DFT results

low-density a-InGaZnO4 (ρ = 5.53 g/cm³), H atom (of a hydroxyl; nearest O at 1.010 and 1.62 Å; its O has Ga at 1.89 Å (which has 4 O), In at 2.16 Å (6 O)) at interstitial H (charge -1; as a hydroxyl; nearest metals Ga at 2.3 Å, Zn at 2.6 Å, In at 2.8 Å, In at 2.8 Å and Zn at 2.9 Å) by r2SCAN meta-GGA (remark: such values missed their lab check, which had only other elements; a learned potential made the glass; it may ionize in a larger cell; metals trap two of the electrons, and in HSE06 such forms are almost never as stable as charge +1; includes a lasting rearrangement of the glass) => ²H QCC (C_Q) 0.170 MHz, quadrupolar asymmetry 0.12